Computed values

compound & symmetry & method & remark & formation energy [eV/atom] \\
\hline
Na$_{2}$HgSnS$_{4}$ & I$\bar{4}$, no. 82 & r²SCAN & - & -0.82 \\
InGa$_{3}$BAs$_{5}$ & Cm, no. 8 & LDA & doubtful: it includes the strain energy of another functional's geometry & -0.16 \\